First-principles data

Task: estimate the r²SCAN+rVV10 result for TlCsSiTe<sub>2</sub>S in No. 12.
Answer: field gradient Vzz (Cs) 4.74 ×10²¹ V/m², field gradient's asymmetry (Cs) 0.27, quadrupole coupling size (Cs) 0.393 MHz, highest NQR line (Cs) 0.084 MHz, field gradient Vzz (Tl) -10.7 ×10²¹ V/m² and field gradient's asymmetry (Tl) 0.80

Task: estimate the r2SCAN meta-GGA result for V5W4Fe in P4/mmm.
Answer: field gradient Vzz (Fe) -2.96 ×10²¹ V/m² and field gradient's asymmetry (Fe) 0.00

Task: estimate the r²SCAN+U result for AmCu<sub>3</sub>SrRaO<sub>7</sub> in No. 25.
Answer: field gradient Vzz (Ra) 29.2 ×10²¹ V/m², field gradient's asymmetry (Ra) 0.40, field gradient Vzz (Sr) -5.98 ×10²¹ V/m², field gradient's asymmetry (Sr) 0.76, quadrupole coupling size (Sr) 44.1 MHz and highest NQR line (Sr) 7.00 MHz

Q: What does r2SCAN meta-GGA give for Ag<sub>2</sub>La<sub>2</sub>GeSi in No. 187?
A: The field gradient Vzz (La) is -0.84 ×10²¹ V/m², the field gradient's asymmetry (La) is 0.00, the quadrupole coupling size (La) is 4.18 MHz, the highest NQR line (La) is 0.896 MHz, the field gradient Vzz (Ge) is -3.75 ×10²¹ V/m² and the field gradient's asymmetry (Ge) is 0.00.

Task: estimate the r2SCAN meta-GGA result for the Ti-Pd-Zn compound Ti<sub>6</sub>Pd<sub>5</sub>Zn in No. 65.
Answer: field gradient Vzz (Zn) -3.56 ×10²¹ V/m², field gradient's asymmetry (Zn) 0.11, quadrupole coupling size (Zn) 10.5 MHz and highest NQR line (Zn) 3.14 MHz

Q: What does r²SCAN+rVV10 give for AgBiSnTe<sub>3</sub> (silver bismuth tin telluride) in No. 11?
A: The field gradient Vzz (Sn) is 6.90 ×10²¹ V/m² and the field gradient's asymmetry (Sn) is 0.23.

Task: estimate the r2SCAN meta-GGA result for Hf4GaAsN2 in P-6m2.
Answer: field gradient Vzz (Ga) -15.4 ×10²¹ V/m², field gradient's asymmetry (Ga) 0.00, quadrupole coupling size (Ga) 63.7 MHz, highest NQR line (Ga) 31.8 MHz, field gradient Vzz (As) 2.33 ×10²¹ V/m² and field gradient's asymmetry (As) 0.00

Q: What does r²SCAN+rVV10 give for SnF<sub>2</sub> (tin fluoride) in No. 12?
A: The field gradient Vzz (Sn) is -22.1 ×10²¹ V/m² and the field gradient's asymmetry (Sn) is 0.13.

Q: What does r²SCAN+rVV10 give for CdBa<sub>2</sub>S<sub>2</sub>I<sub>2</sub> in No. 139?
A: The field gradient Vzz (Ba) is -1.80 ×10²¹ V/m², the field gradient's asymmetry (Ba) is 0.00, the quadrupole coupling size (Ba) is 10.2 MHz, the highest NQR line (Ba) is 5.12 MHz, the field gradient Vzz (Cd) is 19.4 ×10²¹ V/m² and the field gradient's asymmetry (Cd) is 0.00.

Task: estimate the r2SCAN meta-GGA result for Au2MnSn in P4/mmm.
Answer: field gradient Vzz (Mn) 0.72 ×10²¹ V/m², field gradient's asymmetry (Mn) 0.00, quadrupole coupling size (Mn) 5.75 MHz, highest NQR line (Mn) 1.73 MHz, field gradient Vzz (Sn) -13.9 ×10²¹ V/m² and field gradient's asymmetry (Sn) 0.00

Q: What does r2SCAN meta-GGA give for TiRu5Ga4 in P4/mmm?
A: The field gradient Vzz (Ti) is 0.90 ×10²¹ V/m², the field gradient's asymmetry (Ti) is 0.00, the quadrupole coupling size (Ti) is 5.38 MHz and the highest NQR line (Ti) is 1.15 MHz.

Q: What does r2SCAN meta-GGA give for ScRhAl in P-62m?
A: The field gradient Vzz (Sc) is -1.09 ×10²¹ V/m², the field gradient's asymmetry (Sc) is 0.05, the quadrupole coupling size (Sc) is 5.82 MHz, the highest NQR line (Sc) is 1.25 MHz, the field gradient Vzz (Al) is -0.82 ×10²¹ V/m² and the field gradient's asymmetry (Al) is 0.65.